Simulation summary

Cl substituting for N (site 1 of 3) in HfZrCN (P3m1) (1 in 9) was studied in MACE-MPA-0 (machine-learned potential), where its substitution energy equals 3.59 eV.